With r²SCAN+rVV10 on r²SCAN geometries, we obtain for cleavage along a (100) plane doped with Sn at Mo sites in molybdenum (Im-3m) (Sn areal density 2.52 nm⁻², i.e. 1 per 4 in-plane primitive cells, uncharged cell, interlayer spacing 1.58 Å at the cut) (remark: the same calculation in r2SCAN missed its lab check; r2SCAN probably overstates the clean faces' magnetism) a segregation energy per Sn atom from the bulk to the relaxed fracture surface (negative for an embrittler) of -2.94 eV and a relative shift of the relaxed separation work from the pure-crystal value of -15.8 %.